With optB88-vdW, we obtain for CoNi2Pt in I4/mmm, tetragonal (remark: doubtful: it includes the strain energy of another functional's geometry) an enthalpy of formation of 0.0 eV/atom.

With DFT (PBEsol), we obtain for Cr6PdRu in Pm-3, cubic an enthalpy of formation of 0.1 eV/atom.

Calculations on AgPdSc2 in P4/mmm, tetragonal with vdW-DF3-opt2 (remark: doubtful: it includes the strain energy of another functional's geometry) yield an enthalpy of formation of -0.6 eV/atom.

With HSE06+D3(BJ), we obtain for InSe3Y in P3m1, trigonal (remark: doubtful: it includes the strain energy of another functional's geometry) an enthalpy of formation of -1.4 eV/atom.

With DFT (r2SCAN), we obtain for CaN2Si2Sr in P2_1/m, monoclinic an enthalpy of formation of -0.9 eV/atom.

Calculations on Bi2Ca3O2Sr2 in P-4m2, tetragonal with DFT (PBEsol) yield an enthalpy of formation of -1.8 eV/atom.

Calculations on AgBS2 in I-42d, tetragonal with DFT (PBEsol) yield an enthalpy of formation of -0.3 eV/atom.

Calculations on Ge2PdTi2 in P4/mbm, tetragonal with hybrid DFT (HSE06) yield an enthalpy of formation of -0.7 eV/atom.

Calculations on As2BeCs4 in R-3m, rhombohedral with vdW-DF3-opt1 yield an enthalpy of formation of -0.5 eV/atom.

With DFT (PBEsol), we obtain for Ba2Ag3Se2S2 in I4/mmm an enthalpy of formation of -1.0 eV/atom.

Calculations on Al4BaCaO8 in Pm, monoclinic with hybrid DFT (HSE06) yield an enthalpy of formation of -3.1 eV/atom.

With hybrid DFT (HSE06), we obtain for F5K2NaOTi in I4mm, tetragonal an enthalpy of formation of -3.2 eV/atom.